Computed values

We ran HSE03 on ScY2AlN4 (P-42m) and found that its calculated bandgap energy is 1.7 eV.

When trigonal YCuOTe (P3m1) is calculated with DFT-PBEsol, the V/N is 20 Å³ per atom.

When trigonal Ga3NAs2 (P3m1) is calculated with PET-OMat-S (machine-learned potential), the elastic stiffness c44 is 35.80 GPa, the VRH Poisson's ratio is 0.287, the empirically predicted hardness H_V is 5.383 GPa, the aggregate compressional wave velocity V_P is 4.759 km s⁻¹, the polycrystalline transverse sound velocity is 2.601 km s⁻¹ and the Debye temperature from elastic constants is 320.3 K.

When rhombohedral InGa2AlO6 (R3) is calculated with GW (G₀W₀@PBE), the calculated bandgap energy is 4.0 eV.

We ran PBE+D3(BJ) on trigonal ordered WS1.5Te0.5 (P3m1) (under uniaxial strain of -1.2% in the [1-100] direction) and found that its a is 3.207 Å, its unit cell dimension c is 12.55 Å, its density ρ is 8.729 g cm⁻³, its mean nearest-neighbour distance is 2.457 Å, its smallest first-neighbour distance of tungsten is 2.398 Å and its longest W–X distance (X = first-shell neighbor) is 2.711 Å.

We ran HSE06@PBE on orthorhombic potassium metaplumbate (Cmc2_1) and found that its calculated bandgap energy is 2.7 eV.

We ran DFT-PBEsol on Hf2Ti2VN5 (I4/mmm) (+1% biaxial strain in the (001) plane) and found that its a is 3.095 Å, its unit cell dimension c is 21.46 Å, its density ρ is 9.271 g cm⁻³, its mean nearest-neighbour distance is 2.072 Å, its smallest first-neighbour distance of titanium is 1.981 Å and its longest Ti–X distance (X = first-shell neighbor) is 2.253 Å.

We ran HSE06@PBE on trigonal ordered In0.5Al0.5Sb (P3m1) (under uniaxial strain of +0.75% in the [11-20] direction) and found that its calculated direct band gap is 0.947 eV.

We ran BLYP on La3YO6 (Pm) (-1.5% biaxial strain in the (001) plane) (remark: doubtful) and found that its harmonic mean of the directional hole effective masses is 2.381 m₀.

When trigonal indium orthoarsenate (P3_121) is calculated with HSE06@PBE, the calculated bandgap energy is 4.2 eV.

We ran DFT (LDA) on AlB2N3 (Amm2) (at 1 GPa) and found that its calculated direct band gap is 3.171 eV.

We ran DFT-PBE on monoclinic WVO4 (P2/m) (under uniaxial strain of +0.75% in the [001] direction) and found that its D(E) averaged from about 0.4 eV below to about 0.4 eV above E_F is 0.467 states/eV per atom, its maximum spin magnetic moment on a single atom is 1.310 Bohr magnetons, its strain energy is 0.343 meV/atom and its uniaxial stress (tension positive) is 1.360 GPa.

When monoclinic ordered Si0.5Ge0.5 (C2/m) ((100) in-plane biaxial strain of +1.5%, no out-of-plane cell relaxation) is calculated with DFT-PBE (remark: doubtful), the effective mass of electrons is 0.10 m₀.

We ran MACE-MPA-0 (machine-learned potential) on monoclinic HfSnO4 (P2_1/c) and found that its enthalpy of formation is -2.7 eV per atom.

When orthorhombic ordered Ta0.25Nb0.75C (Pmmm) (under uniaxial strain of -1.5% in the [001] direction) is calculated with MACE-MPA-0 (machine-learned potential), the strain energy is 3.588 meV/atom and the uniaxial stress (tension positive) is -6.777 GPa.

We ran DFT-PBEsol on trigonal GaAlNP (P3m1) (3 GPa) and found that its V/N is 15 Å³ per atom.